Computed values

Q: What does r²SCAN give for tetragonal (P42/nmc) ZrO₂:La,F with La at a cation-site fraction of 12.5% and F at an anion-site fraction of 6.25% (cell and ions relaxed to zero stress, single Zr₂₈La₄O₆₀F₄ SQS cell) (remark: not checked against measurements; the tetragonal cell is distorted, and is tetragonal only on average)?
A: The mean optical dielectric constant is 4.85.